Calculated properties

According to r2SCAN on HSE06 geometries, a complex of H in an interstitial position and Sc incorporated on the Hf sublattice in HfZrO4 (HZO) (space group Pc, #7) (polar orthorhombic phase, Hf and Zr in alternate (001) planes, charge +1, spin 1/2, about C1 symmetry, nucleus: Zr with 7 O at 2.02 to 2.28 Å, 2.28 Å from the atom with the most spin) (remark: the isotropic part lacks core polarization; in a test radical the isotropic part was over 25% off the all-electron value) has an axial ⁹¹Zr hyperfine coupling b (A∥ = a + 2b) of 0.35 MHz. According to transition-state theory on r2SCAN+rVV10, the reaction Si-CH3 + CH3OH → Si-OCH3 + CH4 of one molecule with one Si-CH3 bond in carbon-doped oxide (SiCOH) with one CH3 per Si (amorphous Si22C22O33H66 model) (one bond chosen as representative, 1.84 Å long, coordination 3 O + 1 C at the attacked Si and 3 H + 1 Si at the leaving C, angles to the bond at that C 110°, 111°, 112°) (remark: not checked against measurements; the glass is a bond-switching model; no tunnelling or back reaction) has a log10 of the prefactor in s⁻¹ (including the zero-point term, 25 °C) of 14.2, a log10 of the rate constant in s⁻¹ (once the molecule is beside the bond, 400 °C) of -0.7, a log10 of the rate per bond in s⁻¹ (in equilibrium with the gas at 1 bar, 400 °C) of -9.2, a log10 of the prefactor in s⁻¹ (including the zero-point term, 400 °C) of 13.1, a log10 of the rate constant in s⁻¹ (once the molecule is beside the bond, 900 °C) of 4.9 and a log10 of the rate per bond in s⁻¹ (in equilibrium with the gas at 1 bar, 900 °C) of -3.3. At the r2SCAN+rVV10//rev-vdW-DF2 level, RuF5(ads) on CO-precovered Ru(0001) with a CO areal density of 7.9 × 10^14 cm⁻² (in-plane cell area 1.02 nm²) (remark: the same calculation in rev-vdW-DF2 missed its lab check on clean surfaces) shows an adsorption energy (negative if bound) of -3.97 eV and a change in adsorption energy from the clean surface (positive if weaker) of 0.95 eV. According to r2SCAN on HSE06 geometries, a complex of Hf incorporated on the Zr sublattice and Ga incorporated on the Zr sublattice in monoclinic zirconia (space group P2_1/c, #14) (charge 0, spin 1/2, about C1 symmetry, nucleus: Ga with 6 O at 1.91 to 2.17 Å, part of the defect, 2.17 Å from the atom with the most spin) (remark: a lower, rearranged state exists) has a quadrupole coupling eQVzz/h of ⁶⁹Ga of 22.6 MHz and a net spin on the atom (in its Voronoi cell) of -0.007 electrons.